Simulation summary

According to HSE, an O vacancy defect adjacent to a Ba atom occupying a Hf lattice site in monoclinic hafnium dioxide (charge -3, spin 1/2, on the O site with 3 Hf at a mean 2.08 Å, about C1 symmetry, nucleus: Hf with 6 O at 2.02 to 2.32 Å, 3.25 Å from the atom with the most spin) (remark: hardly checked against measurements for such a metal; the orbital term is left out, and may be large; the isotropic part lacks core polarization) has a ¹⁷⁷Hf principal hyperfine coupling constant (smallest in magnitude) of 2.26 MHz, a ¹⁷⁷Hf A-tensor eigenvalue of intermediate magnitude of 10.0 MHz and a ¹⁷⁷Hf A-tensor eigenvalue of largest magnitude of 18.7 MHz.